First-principles data

Q: What does r²SCAN+rVV10 give for initially bare α-Al2O3(0001), after replacing 5.1 O per nm² by S (1.37 nm² cell) (remark: a rebuilt layer, which a real surface needn't reach)?
A: The mean Bader charge before the modification (lifted surface Al bonded to 3 S of the added atoms) is 2.57 e and the mean Bader charge after the modification (lifted surface Al bonded to 3 S of the added atoms) is 2.41 e.

Task: estimate the DD-r²SCAN result for a substitutional Zn impurity at the Si site in 4H-silicon carbide (h Si site, moment 2 μB for q = 0 and 1 μB for q = -1, metastable structure for q = 0 and -1) (remark: the spin is unsure; the carrier changes its orbital on the way; such barriers missed their lab check, and real ones can be far lower).
Answer: Marcus capture barrier (hole capture at charge -1) 0.23 eV

Task: estimate the r²SCAN+rVV10 on rescaled rev-vdW-DF2 geometries result for inward diffusion of S at the Si-terminated ZrSi2(021) surface (axes c < a < b, 1.6 S atoms/nm², from its most stable site on the surface to that up to 2.58 Å deep) (remark: not checked against measurements).
Answer: overall barrier (without zero-point energy) 4.96 eV

Q: What does rev-vdW-DF2 give for the band of the antisymmetric C-H stretch of CH3 bonded to N (the 2nd highest in wavenumber of 3 such; 2 modes per cell) at the reacting site after the step SiMe2(NMe2)2 → SiMe2(NMe2)* + NMe2* on bare monoclinic HfO2(-111) (1.3 nm² cell) (remark: not checked against measurements; the product may have lower forms)?
A: The infrared intensity (per cell, field normal to the surface) is 15 km/mol.